First-principles data

compound, space group, case, experiment, method, remark, electron affinity [eV]
hexagonal PbBr2, #186, "two-dimensional (2D) nanosheet, 1 layer", -, HSE03, -, 4.1
rhombohedral BiSbSe3, #160, "two-dimensional (2D) nanosheet, 3 layers", -, rev-vdW-DF2, doubtful, 5.3
BN, P-6m2, "sheet, 4 layers", "BN (cubic, F-43m): electron affinity = -0.3 eV", PBE0@PBE, doubtful, 0.7
trigonal InGa2Sb3(11-20) slab, #156, 8.8 Å film, -, DFT (PBEsol), -, 4.0
monoclinic ZrSnS4, #10, "two-dimensional (2D) nanosheet, 1 layer", -, r2SCAN+rVV10, -, 6.3
orthorhombic CdAs(010) slab, #61, 7.8 Å film, -, HSE06@PBE, -, 3.7
trigonal SnGe2SeTe2(11-20) slab, #156, 4.2 Å film, -, DFT (LDA), -, 4.2
monoclinic Zn4S3Se(010) slab, #8, 9.8 Å film, -, HSE06@PBE, -, 3.5
3R-GaSe, -, "two-dimensional (2D) nanosheet, 1 layer", GaSe (phase not stated): electron affinity = 3.35 eV, r2SCAN+D3(BJ), -, 3.5
trigonal ZrAsBr, #156, "two-dimensional (2D) nanosheet, 3 layers", -, PBE+D3(BJ), doubtful, 3.6
Ag2GeS3, Cmc21, "(010) surface, 3.5 Å film", -, DFT (PBE), -, 4.0
Sn2S3Se, Cm, "sheet, 1 layer", -, PBE0@PBE, doubtful, 4.6
Hf2ZrSeS5, -, two-dimensional (2D) nanosheet, -, DFT (PBE), -, 5.2
CsHF2, -, "film with its surfaces parallel to the (100) planes, about 9 Å thick (on the ordered crystal's own axes), with Br for the outermost F", -, DFT (PBEsol), -, 2.3
monoclinic AlBNP(010) slab, #8, 7.7 Å film, -, DFT (PBEsol), -, 4.2
rock salt MgO(110) slab, -, 7.5 Å film, MgO (Fm-3m): electron affinity = 1.2 eV, hybrid DFT (HSE06), -, 2.2